First-principles data

BaAg2VSe3S (P1) by r²SCAN+rVV10 -> ρλ product along the least favorable axis 282 ×10⁻¹⁶ Ω m², transport spin polarisation -9 %